{"formula": "BHCl on Mo(321)", "xc": "rev-vdW-DF2", "remark": "some starts fell apart, so it may be short-lived", "smallest bond length between B of the adsorbate and Mo of the surface [Å]": 2.23, "smallest bond length between H of the adsorbate and Mo of the surface [Å]": 1.91, "smallest bond length between Cl of the adsorbate and Mo of the surface [Å]": 2.57, "B–H bond distance in the adsorbate [Å]": 1.31, "B–Cl bond distance in the adsorbate [Å]": 2.08}